DFT results

NbTaK2O6 (space group Pmm2) / DFT (LDA) (remark: doubtful: it includes the strain energy of another functional's geometry) / ΔEf: -2.98 eV atom⁻¹
MnCoP (space group P-62m), started as Amm2 / DFT-PBEsol / ΔEf: -0.69 eV atom⁻¹
Sn7CrGe2O20 (space group C2/m) / PBE+U / ΔEf: -2.05 eV atom⁻¹
Rb2Ca2Cl5Br (space group Cmmm) / PET-MAD-S 1.6+D3(BJ) (machine-learned potential) / ΔEf: -2.59 eV atom⁻¹
hexagonal Mn5Si3 / vdW-DF-C09 (remark: doubtful) / ΔEf: -0.37 eV atom⁻¹ [measured: formation enthalpy = -48 kcal/mol (D88, 298 K)]
ZrTiPtSe6 (space group R3) / PW91 (remark: doubtful: it includes the strain energy of another functional's geometry) / ΔEf: -0.90 eV atom⁻¹
Nb2CoO6 (space group P4_2/mnm) / DFT-PBEsol / ΔEf: -2.31 eV atom⁻¹
AuP2SbSe6 (space group C2) / DFT (LDA) (remark: doubtful: it includes the strain energy of another functional's geometry) / ΔEf: -0.01 eV atom⁻¹